Within r2SCAN+rVV10, a gain peak (mostly the antisymmetric C-H stretch of CH3 bonded to N) in the infrared difference spectrum (after less before, reacting groups only, field normal to the surface, 20 cm-1 line width) of the step Mg-O-H* + Hf(NMe2)4 → Mg-O-Hf(NMe2)3* + HNMe2 (earlier: MgCp2 binds at O-H and loses Cp as CpH, then H2O replaces the grafted group's Cp with OH, releasing CpH) on SiO₂(101) (α-cristobalite, 4.9 single silanols/nm²) (1.6 nm² cell) (remark: not checked against measurements; other bonds also changed, which the equation doesn't show; the product may have lower forms) is found to have an increase in IIR per cell, reported as one line of the same peak amplitude of 54 km/mol.
A gain peak (mostly the antisymmetric deformation of CH3 bonded to N; the lower in wavenumber of 2 such) in the infrared difference spectrum (after less before, reacting groups only, field normal to the surface, 20 cm-1 line width) of the step Hf(NMe2)4 → Hf(NMe2)3* + NMe2* on bare GaN(10-10) (1.0 nm² cell) was studied in r2SCAN+rVV10 (remark: not checked against measurements; the product may have lower forms), where its increase in IIR per cell, reported as one line of the same peak amplitude equals 3.6 km/mol.
Within r2SCAN+rVV10, a gain peak (mostly the N-H stretch of NH bonded to three Mo) in the infrared difference spectrum (after less before, reacting groups only, field normal to the surface, 20 cm-1 line width) of the step NH2* → NH* + H* (earlier: NH2 is adsorbed alone) on Mo(110) with no preadsorbed species (1.1 nm² cell) (remark: not checked against measurements; the product may have lower forms) is found to have an increase in IIR per cell, reported as one line of the same peak amplitude of 20 km/mol.
A gain peak (mostly the umbrella of CH3 bonded to Si) in the infrared difference spectrum (after less before, reacting groups only, field normal to the surface, 20 cm-1 line width) of the step SiMe3(NMe2) → SiMe3* + NMe2* on O/Ru(0001) at θ = 1/4 ML, hcp hollow sites, (2×2) (1.0 nm² cell) was studied in r2SCAN+rVV10 (remark: not checked against measurements; the product may have lower forms), where its increase in IIR per cell, reported as one line of the same peak amplitude equals 4.6 km/mol.
A gain peak (mostly the rock of CH3 bonded to N) in the infrared difference spectrum (after less before, reacting groups only, field normal to the surface, 20 cm-1 line width) of the step O-H* + Hf(NMe2)4 → O-Hf(NMe2)3* + HNMe2 on (111) surface of MgO, hydroxylated with 13.1 bridging OH per nm² (0.9 nm² cell) was studied in r2SCAN+rVV10 (remark: not checked against measurements; the product may have lower forms), where its increase in IIR per cell, reported as one line of the same peak amplitude equals 12 km/mol.
Within r2SCAN+rVV10, a gain peak (mostly the antisymmetric C-H stretch of CH3 bonded to N; the lower in wavenumber of 2 such) in the infrared difference spectrum (after less before, reacting groups only, field normal to the surface, 20 cm-1 line width) of the step HfCp(NMe2)3 → Hf(C5H5)(NMe2)2* + NMe2* on clean (100) face of silicon with p(2×2)-ordered buckled dimers (1.2 nm² cell) (remark: not checked against measurements; the product may have lower forms) is found to have an increase in IIR per cell, reported as one line of the same peak amplitude of 16 km/mol.
Within r2SCAN+rVV10, a gain peak (mostly the antisymmetric C-H stretch of CH3 bonded to C) in the infrared difference spectrum (after less before, reacting groups only, field normal to the surface, 20 cm-1 line width) of the step Si-H* + Hf(NEtMe)4 → Si-Hf(NEtMe)3* + HNEtMe on H-passivated Si₀.₅Ge₀.₅(100)-2×1 surface with one H atom per dimer atom (1.2 nm² cell) (remark: not checked against measurements; one random arrangement of the alloy; the product may have lower forms) is found to have an increase in IIR per cell, reported as one line of the same peak amplitude of 30 km/mol.
Within r2SCAN+rVV10, a gain peak (mostly the C-H stretch of CH bonded to three C; the lower in wavenumber of 2 such) in the infrared difference spectrum (after less before, reacting groups only, field normal to the surface, 20 cm-1 line width) of the step C-H* + Hf(NMe2)4 → C-Hf(NMe2)3* + HNMe2 on H-terminated diamond(111) (one H per surface C atom) (0.9 nm² cell) (remark: not checked against measurements; the product may have lower forms) is found to have an increase in IIR per cell, reported as one line of the same peak amplitude of 23 km/mol.
Within r2SCAN+rVV10, a gain peak (mostly the bend of NH bonded to two Si; the higher in wavenumber of 2 such) in the infrared difference spectrum (after less before, reacting groups only, field normal to the surface, 20 cm-1 line width) of the step N-H* + SiHCl3 → N-SiHCl2* + HCl on β-Si₃N₄(0001) surface terminated with 6.0 NH₂ and 6.0 NH per nm² (1.5 nm² cell) (remark: not checked against measurements; the product may have lower forms) is found to have an increase in IIR per cell, reported as one line of the same peak amplitude of 92 km/mol.
Within r2SCAN+rVV10, a gain peak (mostly the umbrella of CH3 bonded to N) in the infrared difference spectrum (after less before, reacting groups only, field normal to the surface, 20 cm-1 line width) of the step SiMe3(NMe2) → SiMe3* + NMe2* on clean InAs(110) slab (1.6 nm² cell) (remark: not checked against measurements; the product may have lower forms) is found to have an increase in IIR per cell, reported as one line of the same peak amplitude of 7.5 km/mol.
Within r2SCAN+rVV10, a gain peak (mostly the O-H stretch of hydrogen-bonded OH bonded to three Al; the 2nd highest in wavenumber of 3 such) in the infrared difference spectrum (after less before, reacting groups only, field normal to the surface, 20 cm-1 line width) of the step O-H* + SiMe3(NMe2) → O-SiMe3* + HNMe2 on α-Al₂O₃(1-102) (hydroxylated, terminal OH: 4.1 nm⁻², bridging OH: 4.1 nm⁻²) (1.2 nm² cell) (remark: not checked against measurements; the product may have lower forms) is found to have an increase in IIR per cell, reported as one line of the same peak amplitude of 79 km/mol.
Within r2SCAN+rVV10, a gain peak (mostly the antisymmetric C-H stretch of CH3 bonded to N; the 2nd highest in wavenumber of 3 such) in the infrared difference spectrum (after less before, reacting groups only, field normal to the surface, 20 cm-1 line width) of the step O-H* + Hf(NMe2)4 → O-Hf(NMe2)3* + HNMe2 on 4H-SiC(0001), with one OH on each top Si atom (1.0 nm² cell) (remark: not checked against measurements; an idealized termination; the product may have lower forms) is found to have an increase in IIR per cell, reported as one line of the same peak amplitude of 11 km/mol.
Within r2SCAN+rVV10, a gain peak (mostly the antisymmetric C-H stretch of CH3 bonded to Si) in the infrared difference spectrum (after less before, reacting groups only, field normal to the surface, 20 cm-1 line width) of the step O-H* + SiMe3(NMe2) → O-SiMe3* + HNMe2 on hydroxylated monoclinic ZrO2(001), with 7.5 bridging OH per nm² (1.1 nm² cell) (remark: not checked against measurements; the product may have lower forms) is found to have an increase in IIR per cell, reported as one line of the same peak amplitude of 19 km/mol.
A gain peak (mostly the Si-H stretch of SiH3 bonded to Si) in the infrared difference spectrum (after less before, reacting groups only, field normal to the surface, 20 cm-1 line width) of the step Si2H6(g) → Si2H5* + H* (at the two atoms of one dimer (bare Si and bare Si)) on clean Si₀.₂₅Ge₀.₇₅(001)(2×1) (2.5 nm² cell) was studied in r2SCAN+rVV10 (remark: not checked against measurements; the product may have lower forms), where its increase in IIR per cell, reported as one line of the same peak amplitude equals 48 km/mol.